DFT results

At the DD-RSH-CAM level, Gd on C's site in 3C-SiC (space group F-43m) (remark: this charge state isn't settled) shows a nearest-neighbour distance dNN of Gd (neighbour: Si), charge +4 of 2.50 Å, a displacement of Gd from the lattice site in charge state +4 of 0.98 Å, a nearest-neighbour distance dNN of Gd (neighbour: Si), charge +3 of 2.48 Å, a displacement of Gd from the lattice site in charge state +3 of 0.99 Å, a nearest-neighbour distance dNN of Gd (neighbour: Si), charge +2 of 2.48 Å and a displacement of Gd from the lattice site in charge state +2 of 0.92 Å.